Calculated properties

[GGA-PBEsol] GaN₄Pb₂Ta (P4mm, no. 99), at 3 GPa: cell length a = 3.871 Å, lattice constant c = 7.639 Å, D_calc = 10.46 g/cm3, average nearest-neighbor distance = 2.043 Å, smallest first-neighbour distance of lead = 2.234 Å, longest Pb–neighbour distance in the first coordination sphere = 2.384 Å
[optB88-vdW] GaN (P-6m2): calculated minimum direct band gap = 1.569 eV [expt.: GaN (P63mc): band gap 3.44 eV (direct)]
[GGA-PBEsol] chalcopyrite copper gallium diselenide (I-42d, no. 122), +3% uniaxial strain along [110]: E_strain = 4.799 meV/atom, σ (uniaxial, tension positive) = 2.405 GPa
[RPBE] Ge₂PbTa (Pmm2, no. 25): volume per atom = 27 Å3/atom